DFT results

Task: estimate the transition-state theory on RPBE//r²SCAN+rVV10 result for the etch step *RuO2 + *O → RuO3(g) (the Ru is an adatom, and takes O from the terrace) on Ru(0001) with 8.9 O per nm² on its terrace (1.01 nm² cell) (remark: not checked against measurements; the products lie above the transition state).
Answer: lg(k/s⁻¹) for passage over the barrier at 25 °C 5.2, lg(k/s⁻¹) for passage over the barrier at 250 °C 8.6 and lg(k/s⁻¹) for passage over the barrier at 600 °C 10.5